First-principles data

orthorhombic MoIrPt in Imm2 by DFT (r2SCAN) → asymmetry parameter η of the Mo EFG tensor 0.33, Ir-site V$_{zz}$ 6.70 ×10²¹ V/m², asymmetry parameter η of the Ir EFG tensor 0.31